Computed values

MoWSnSe6 [Cm] | r2SCAN+D3(BJ) | avg. distance from Se to its 2 NNs 2.582 angstrom
ZnBaSeS [P2/m] | PBEsol | avg. distance from Se to its 2 NNs 2.488 angstrom | avg. distance from S to its 2 NNs 2.357 angstrom
AlInSe2 [C2/m] | r2SCAN | avg. distance from Se to its 2 NNs 2.384 angstrom